- OH-terminated amorphous InGaZnO4 (6.9 OH nm⁻²), reaction OH* + aniline → NHPh* + H2O (surface group's replacement), 1.16 nm² cell: HSE06-D3(BJ)//r²SCAN+rVV10 (remark: not checked against measurements; one patch of a glass that a learned potential made; other bonds change too) ΔE_rxn (separated reactants → separated products) 0.12 eV, energy change on desorption of the product molecule (adsorbed → gas) 0.94 eV